At the PBEsol level, a 2D slab of SnPtSe3S shows an energy of mixing from SnPtSe4 and SnPtS4 as such sheets of -1.786 meV/atom.

According to PBEsol, a 2D slab of SnPtSeS3 has an energy of mixing from SnPtSe4 and SnPtS4 as such sheets of -1.737 meV/atom.

At the LDA level, a 2D slab of SnPtSe2S2 (remark: doubtful: it includes the strain energy of another functional's geometry) shows an energy of mixing from SnPtSe4 and SnPtS4 as such sheets of -8.889 meV/atom.